First-principles data

monoclinic HfO2 (P2_1/c), N interstitial defect, charge +2, spin 1/2, about C1 symmetry, nucleus: Hf with 7 O at 2.06 to 2.27 Å and 1 N at 2.40 Å, 2.4 Å from the atom with the most spin / HSE06 hybrid DFT (remark: the isotropic part lacks core polarization) / ¹⁷⁷Hf principal hyperfine coupling constant (smallest in magnitude): -7.38 MHz / ¹⁷⁷Hf principal hyperfine coupling constant (middle by magnitude): -7.63 MHz / ¹⁷⁷Hf principal hyperfine coupling constant (largest in magnitude): -9.52 MHz